With r2SCAN, we obtain for BaYAgTe3 [Cmcm] a κ_L along a at 300 K (BTE, r2SCAN) of 1.71 W/m·K, a lattice thermal conductivity along the b axis at 300 K (BTE, r2SCAN) of 0.82 W/m·K, a c-axis phonon thermal conductivity κ_ph at T = 300 K (Boltzmann transport equation, r²SCAN meta-GGA) of 1.02 W/m·K, a κ-weighted median phonon MFP (r2SCAN, BTE, 300 K) of 18.9 nm, an average lattice thermal conductivity κ_L at 300 K without isotope scattering (Boltzmann transport equation, r2SCAN) of 1.19 W/m·K and a τ_4ph⁻¹/τ_tot⁻¹ for heat-carrying modes (r2SCAN-BTE, T = 300 K) of 12.8 %.
With Boltzmann equation in the hybrid HSE06, we obtain for stannite Cu2CdSiTe4 an off-diagonal fraction κ_OD/κ_L at 300 K from phonon Boltzmann transport at the HSE06 level of 1.66 %, a κ_L anisotropy (max/min) at 300 K from the HSE06 phonon BTE of 1.30, a lowest principal lattice thermal conductivity (LTC) at 300 K from an HSE06 phonon BTE calculation of 3.83 W/m·K, an average phonon linewidth as a percentage of frequency at 300 K from a BTE calculation at the HSE06 level of 1.49 % and a HSE06 lattice thermal conductivity κ_lat at 300 K, averaged over x, y and z of 4.6 W/m·K.
With r2SCAN, we obtain for ScTi2W [P4/mmm, no. 123] (spin-paired calculation) a shear modulus of 41.7 GPa and a Young's modulus E of 111 GPa.
With strained cells' stresses (r²SCAN+rVV10), we obtain for chalcopyrite CuGaTe2 [I-42d, no. 122] (temperature: 600, carriers: electrons, doping: 19) a longitudinal elastic constant supplied to AMSET of 96 GPa.